Simulation summary

bare amorphous InGaZnO4 substrate, surface Zn atom (bonded to 3 O, and to F of the adsorbate; 1.6 Å below the adsorbate-free surface's top heavy atom) beside intact adsorbed BF3, coverage 0.86 × 10¹⁴ cm⁻² / HSE06 ΔSCF on r2SCAN+rVV10 geometries (remark: its lab check passed, but had no case like this; one small patch, and a learned potential made the glass) / Zn 2p3/2 chemical shift referenced to the substrate's own Zn 2p3/2 line: 0.54 eV